Relaxed structures from a DFT study of these cases:
- Zr in place of one W atom in the top plane of the W(110) surface
- Zr in place of one W atom 2.2 Å below the W(110) surface
- Zr in place of one W atom 4.4 Å below the W(110) surface

They can include metastable forms, forms that only their symmetry keeps from distorting, and reference structures, such as a clean host or a free molecule. Many lattices were held, and may come from another functional. Learned potentials proposed many of the starting structures, and made any amorphous part.

A slab (47 W and 1 Zr atoms), relaxed in rev-vdW-DF2 with the first 16 atoms held:
48
Lattice="7.7703 0 0 -2.5901 7.3259 0 0 0 24.7" pbc="T T F"
W 0 0 5.5
W 2.59 0.916 5.5
W 5.18 1.831 5.5
W 0 2.747 5.5
W 2.59 3.663 5.5
W 5.18 4.579 5.5
W 0 5.494 5.5
W 2.59 6.41 5.5
W 3.885 0 7.743
W 6.475 0.916 7.743
W 1.295 1.831 7.743
W 3.885 2.747 7.743
W -1.295 3.663 7.743
W 1.295 4.579 7.743
W 3.885 5.494 7.743
W -1.295 6.41 7.743
W 0.001 -0.001 9.99
W 2.59 0.916 9.988
W 5.18 1.832 9.984
W 0 2.747 9.994
W 2.59 3.663 9.984
W 5.18 4.579 9.988
W -0.001 5.495 9.99
W 2.59 6.41 9.995
W 3.884 0.002 12.224
W 6.479 0.913 12.231
W 1.297 1.832 12.224
W 3.885 2.747 12.231
W 6.472 3.662 12.224
W 1.291 4.581 12.231
W 3.885 5.492 12.224
W -1.295 6.41 12.226
W 7.769 0.001 14.477
W 2.578 0.899 14.498
W 5.174 1.836 14.462
W 0 2.747 14.47
W 2.596 3.658 14.462
W 5.191 4.595 14.498
W 0.001 5.493 14.477
W 2.59 6.41 14.47
W 3.954 0.025 16.635
W 6.484 0.909 16.631
W 1.295 1.905 16.635
W 6.475 3.589 16.635
W 1.286 4.585 16.631
W 3.815 5.469 16.635
W 3.885 2.747 16.664
Zr -1.296 6.41 16.999

A slab (47 W and 1 Zr atoms), relaxed in rev-vdW-DF2 with the first 16 atoms held:
48
Lattice="7.7703 0 0 -2.5901 7.3259 0 0 0 24.7" pbc="T T F"
W 0 0 5.5
W 2.59 0.916 5.5
W 5.18 1.831 5.5
W 0 2.747 5.5
W 2.59 3.663 5.5
W 5.18 4.579 5.5
W 0 5.494 5.5
W 2.59 6.41 5.5
W 3.885 0 7.743
W 6.475 0.916 7.743
W 1.295 1.831 7.743
W 3.885 2.747 7.743
W -1.295 3.663 7.743
W 1.295 4.579 7.743
W 3.885 5.494 7.743
W -1.295 6.41 7.743
W 0.001 0.003 9.988
W 2.59 0.916 9.986
W 5.179 1.829 9.989
W -0.001 2.748 9.995
W 2.588 3.661 9.989
W 5.18 4.579 9.987
W 0.002 5.496 9.989
W 2.591 6.41 9.995
W 3.881 0.002 12.226
W 6.475 0.915 12.233
W 1.299 1.828 12.226
W 3.879 2.738 12.225
W -1.28 3.651 12.208
W 1.295 4.578 12.233
W 3.869 5.505 12.208
W -1.289 6.418 12.225
W 0.007 0.034 14.496
W 2.59 0.915 14.498
W 5.172 1.795 14.496
W 0.013 2.737 14.506
W 2.559 3.643 14.496
Zr 5.179 4.578 14.492
W 0.03 5.512 14.496
W 2.576 6.419 14.506
W 3.876 0.004 16.696
W 6.474 0.915 16.676
W 1.301 1.826 16.696
W 3.879 2.74 16.676
W -1.252 3.631 16.716
W 1.294 4.578 16.676
W 3.839 5.525 16.716
W -1.292 6.416 16.675

A slab (47 W and 1 Zr atoms), relaxed in rev-vdW-DF2 with the first 16 atoms held:
48
Lattice="7.7703 0 0 -2.5901 7.3259 0 0 0 24.7" pbc="T T F"
W 0 0 5.5
W 2.59 0.916 5.5
W 5.18 1.831 5.5
W 0 2.747 5.5
W 2.59 3.663 5.5
W 5.18 4.579 5.5
W 0 5.494 5.5
W 2.59 6.41 5.5
W 3.885 0 7.743
W 6.475 0.916 7.743
W 1.295 1.831 7.743
W 3.885 2.747 7.743
W -1.295 3.663 7.743
W 1.295 4.579 7.743
W 3.885 5.494 7.743
W -1.295 6.41 7.743
W 7.75 0.014 9.968
W 2.592 0.918 9.994
W 5.175 1.835 9.988
W 0 2.747 9.995
W 2.595 3.659 9.988
W 5.178 4.575 9.994
W 0.02 5.48 9.968
W 2.59 6.41 9.995
W 3.917 0.017 12.243
W 6.462 0.924 12.244
W 1.3 1.867 12.243
W 3.884 2.746 12.245
W 6.468 3.625 12.243
W 1.307 4.568 12.244
W 3.852 5.475 12.243
Zr -1.296 6.409 12.249
W 7.752 0.01 14.538
W 2.595 0.922 14.514
W 5.175 1.833 14.516
W -0.001 2.745 14.51
W 2.593 3.658 14.516
W 5.173 4.568 14.514
W 0.016 5.48 14.538
W 2.589 6.408 14.51
W 6.48 0.908 16.675
W 1.294 1.83 16.684
W 3.884 2.744 16.685
W 6.473 3.658 16.684
W 1.287 4.58 16.675
W 3.882 5.49 16.684
W -1.297 6.407 16.685
W 1.295 7.324 16.684
